Computed values

[PET-MAD-S 1.6 (machine-learned potential)] TlPF6 (R-3): lowest Γ-point phonon frequency excluding acoustic modes (imaginary reported as negative) = 54.13 1/cm